When tetragonal Lu-Au-In compound Lu2Au2In [P4/mbm, tetragonal] is calculated with DFT-r2SCAN, the interband contribution to ε_2 at 0.5 eV is 62, the interband contribution to ε_2 at 0.75 eV is 54, the interband contribution to ε_2 at 1 eV is 44, the interband contribution to ε_2 at 1.25 eV is 30, the interband contribution to ε_2 at 1.5 eV is 23 and the interband contribution to ε_2 at 2 eV is 17.

When Sc6RuPd5 [Cmmm] is calculated with DFT-r2SCAN, the interband contribution to ε_2 at 0.5 eV is 63, the interband contribution to ε_2 at 0.75 eV is 34, the interband contribution to ε_2 at 1 eV is 17, the interband contribution to ε_2 at 1.25 eV is 10, the interband contribution to ε_2 at 1.5 eV is 7.8 and the interband contribution to ε_2 at 2 eV is 7.9.

When monoclinic scandium nickel gallium germanide (Sc4Ni2GaGe4) [C2/m, monoclinic] is calculated with DFT-r2SCAN, the interband contribution to ε_2 at 3 eV is 15 and the interband contribution to ε_2 at 5 eV is 9.3.

We ran DFT-r2SCAN on hexagonal Y-Cu-Ga compound YCu2Ga3 [P6/mmm, hexagonal] and found that its interband contribution to ε_2 at 0.5 eV is 25, its interband contribution to ε_2 at 0.75 eV is 18, its interband contribution to ε_2 at 1 eV is 20, its interband contribution to ε_2 at 1.25 eV is 27, its interband contribution to ε_2 at 1.5 eV is 32 and its interband contribution to ε_2 at 2 eV is 33.

When TiV5W4 [P4/mmm] is calculated with DFT-r2SCAN, the interband contribution to ε_2 at 3 eV is 20 and the interband contribution to ε_2 at 5 eV is 19.

When orthorhombic Mg-Ir-Cu compound Mg6Ir5Cu [Cmmm, orthorhombic] is calculated with DFT-r2SCAN, the interband contribution to ε_2 at 3 eV is 7.9 and the interband contribution to ε_2 at 5 eV is 5.9.

We ran DFT-r2SCAN on fluorite-type Sn2Pt and found that its interband contribution to ε_2 at 3 eV is 14 and its interband contribution to ε_2 at 5 eV is 8.0.

When hexagonal Sc3N2S [P63/mmc, hexagonal] is calculated with DFT-r2SCAN, the interband contribution to ε_2 at 0.5 eV is 0.00, the interband contribution to ε_2 at 0.75 eV is 0.96, the interband contribution to ε_2 at 1 eV is 8.3, the interband contribution to ε_2 at 1.25 eV is 19, the interband contribution to ε_2 at 1.5 eV is 16 and the interband contribution to ε_2 at 2 eV is 3.4.

We ran DFT-r2SCAN on tetragonal calcium zirconium platinum germanide (Ca2ZrPt3Ge4) [P-4m2, tetragonal] and found that its interband contribution to ε_2 at 0.5 eV is 64, its interband contribution to ε_2 at 0.75 eV is 42, its interband contribution to ε_2 at 1 eV is 28, its interband contribution to ε_2 at 1.25 eV is 23, its interband contribution to ε_2 at 1.5 eV is 16 and its interband contribution to ε_2 at 2 eV is 20.

We ran DFT-r2SCAN on CaY2Si6 [P6/mmm] and found that its interband contribution to ε_2 at 0.5 eV is 61, its interband contribution to ε_2 at 0.75 eV is 55, its interband contribution to ε_2 at 1 eV is 45, its interband contribution to ε_2 at 1.25 eV is 39, its interband contribution to ε_2 at 1.5 eV is 33 and its interband contribution to ε_2 at 2 eV is 15.

We ran DFT-r2SCAN on tetragonal calcium ruthenium arsenide (CaRuAs2) [P4/nmm, tetragonal] and found that its interband contribution to ε_2 at 0.5 eV is 6.2, its interband contribution to ε_2 at 0.75 eV is 22, its interband contribution to ε_2 at 1 eV is 10, its interband contribution to ε_2 at 1.25 eV is 8.5, its interband contribution to ε_2 at 1.5 eV is 11 and its interband contribution to ε_2 at 2 eV is 17.

We ran DFT-r2SCAN on orthorhombic Sr3Ge2Si2 [Immm, orthorhombic] and found that its interband contribution to ε_2 at 0.5 eV is 25, its interband contribution to ε_2 at 0.75 eV is 27, its interband contribution to ε_2 at 1 eV is 17, its interband contribution to ε_2 at 1.25 eV is 9.4, its interband contribution to ε_2 at 1.5 eV is 5.9 and its interband contribution to ε_2 at 2 eV is 5.5.

We ran DFT-r2SCAN on cubic Ti-Nb-Fe-Co compound TiNbFeCo [F-43m, cubic] and found that its interband contribution to ε_2 at 3 eV is 22 and its interband contribution to ε_2 at 5 eV is 12.

When tetragonal Pd-Cu-Sn compound PdCuSn4 [I4/mcm, tetragonal] is calculated with DFT-r2SCAN, the interband contribution to ε_2 at 0.5 eV is 133, the interband contribution to ε_2 at 0.75 eV is 99, the interband contribution to ε_2 at 1 eV is 66, the interband contribution to ε_2 at 1.25 eV is 52, the interband contribution to ε_2 at 1.5 eV is 43 and the interband contribution to ε_2 at 2 eV is 27.

We ran DFT-r2SCAN on tetragonal Y-In-Al compound Y4InAl3 [P4/mmm, tetragonal] and found that its interband contribution to ε_2 at 3 eV is 15 and its interband contribution to ε_2 at 5 eV is 4.3.

When L12 Tl3Y is calculated with DFT-r2SCAN, the interband contribution to ε_2 at 3 eV is 9.6 and the interband contribution to ε_2 at 5 eV is 5.4.

When monoclinic Nb-W-Mo compound Nb3WMo [C2/m, monoclinic] is calculated with DFT-r2SCAN, the interband contribution to ε_2 at 0.5 eV is 82, the interband contribution to ε_2 at 0.75 eV is 54, the interband contribution to ε_2 at 1 eV is 38, the interband contribution to ε_2 at 1.25 eV is 29, the interband contribution to ε_2 at 1.5 eV is 27 and the interband contribution to ε_2 at 2 eV is 25.

We ran DFT-r2SCAN on monoclinic Sc-Cu-Zn-Ga compound ScCu2Zn2Ga2 [C2/m, monoclinic] and found that its interband contribution to ε_2 at 3 eV is 15 and its interband contribution to ε_2 at 5 eV is 8.5.

We ran DFT-r2SCAN on Ir2FeGa [P4/mmm] and found that its interband contribution to ε_2 at 0.5 eV is 12, its interband contribution to ε_2 at 0.75 eV is 19, its interband contribution to ε_2 at 1 eV is 19, its interband contribution to ε_2 at 1.25 eV is 18, its interband contribution to ε_2 at 1.5 eV is 19 and its interband contribution to ε_2 at 2 eV is 21.

When hexagonal AlCuPdMg3Y3 [P-6, hexagonal] is calculated with DFT-r2SCAN, the interband contribution to ε_2 at 0.5 eV is 62, the interband contribution to ε_2 at 0.75 eV is 56, the interband contribution to ε_2 at 1 eV is 30, the interband contribution to ε_2 at 1.25 eV is 25, the interband contribution to ε_2 at 1.5 eV is 27 and the interband contribution to ε_2 at 2 eV is 20.

We ran DFT-r2SCAN on tetragonal Y-In-Ga compound Y2InGa9 [P4/mmm, tetragonal] and found that its interband contribution to ε_2 at 0.5 eV is 179, its interband contribution to ε_2 at 0.75 eV is 106, its interband contribution to ε_2 at 1 eV is 81, its interband contribution to ε_2 at 1.25 eV is 69, its interband contribution to ε_2 at 1.5 eV is 55 and its interband contribution to ε_2 at 2 eV is 29.

We ran DFT-r2SCAN on Nb2VRh [Ama2] and found that its interband contribution to ε_2 at 0.5 eV is 115, its interband contribution to ε_2 at 0.75 eV is 87, its interband contribution to ε_2 at 1 eV is 62, its interband contribution to ε_2 at 1.25 eV is 56, its interband contribution to ε_2 at 1.5 eV is 54 and its interband contribution to ε_2 at 2 eV is 41.

When Ba2Ga2Al [C2/m] is calculated with DFT-r2SCAN, the interband contribution to ε_2 at 0.5 eV is 38, the interband contribution to ε_2 at 0.75 eV is 27, the interband contribution to ε_2 at 1 eV is 26, the interband contribution to ε_2 at 1.25 eV is 22, the interband contribution to ε_2 at 1.5 eV is 22 and the interband contribution to ε_2 at 2 eV is 22.

When tetragonal strontium platinum zinc silicide (Sr2Pt4Zn3Si) [P-4m2, tetragonal] is calculated with DFT-r2SCAN, the interband contribution to ε_2 at 3 eV is 8.7 and the interband contribution to ε_2 at 5 eV is 4.6.

When Mg8Ir2Ga [C2/m] is calculated with DFT-r2SCAN, the interband contribution to ε_2 at 3 eV is 12 and the interband contribution to ε_2 at 5 eV is 4.8.

When orthorhombic La-Tl compound La3Tl5 [Cmcm, orthorhombic] is calculated with DFT-r2SCAN, the interband contribution to ε_2 at 0.5 eV is 63, the interband contribution to ε_2 at 0.75 eV is 43, the interband contribution to ε_2 at 1 eV is 38, the interband contribution to ε_2 at 1.25 eV is 33, the interband contribution to ε_2 at 1.5 eV is 29 and the interband contribution to ε_2 at 2 eV is 19.

When orthorhombic La4NTeSe2 [Cmcm, orthorhombic] is calculated with r2SCAN+rVV10, the interband contribution to ε_2 at 3 eV is 3.9 and the interband contribution to ε_2 at 5 eV is 7.1.

When tetragonal Dy-Cu-In compound Dy2Cu2In [P4/mbm, tetragonal] is calculated with DFT-r2SCAN, the interband contribution to ε_2 at 0.5 eV is 57, the interband contribution to ε_2 at 0.75 eV is 32, the interband contribution to ε_2 at 1 eV is 38, the interband contribution to ε_2 at 1.25 eV is 28, the interband contribution to ε_2 at 1.5 eV is 19 and the interband contribution to ε_2 at 2 eV is 15.

We ran DFT-r2SCAN on orthorhombic Mg-Zn-Ga compound Mg3Zn9Ga2 [Immm, orthorhombic] and found that its interband contribution to ε_2 at 0.5 eV is 147, its interband contribution to ε_2 at 0.75 eV is 106, its interband contribution to ε_2 at 1 eV is 73, its interband contribution to ε_2 at 1.25 eV is 47, its interband contribution to ε_2 at 1.5 eV is 37 and its interband contribution to ε_2 at 2 eV is 28.

When La2SnO2 [I4/mmm] is calculated with DFT-r2SCAN, the interband contribution to ε_2 at 0.5 eV is 4.0, the interband contribution to ε_2 at 0.75 eV is 1.4, the interband contribution to ε_2 at 1 eV is 0.68, the interband contribution to ε_2 at 1.25 eV is 0.43, the interband contribution to ε_2 at 1.5 eV is 0.31 and the interband contribution to ε_2 at 2 eV is 0.22.

When monoclinic yttrium palladium telluride (Y3PdTe2) [C2/m, monoclinic] is calculated with r2SCAN+rVV10, the interband contribution to ε_2 at 3 eV is 8.6 and the interband contribution to ε_2 at 5 eV is 11.

We ran DFT-r2SCAN on monoclinic Ba-Mg-Zn compound Ba3Mg2Zn4 [C2/m, monoclinic] and found that its interband contribution to ε_2 at 0.5 eV is 83, its interband contribution to ε_2 at 0.75 eV is 60, its interband contribution to ε_2 at 1 eV is 47, its interband contribution to ε_2 at 1.25 eV is 26, its interband contribution to ε_2 at 1.5 eV is 18 and its interband contribution to ε_2 at 2 eV is 9.8.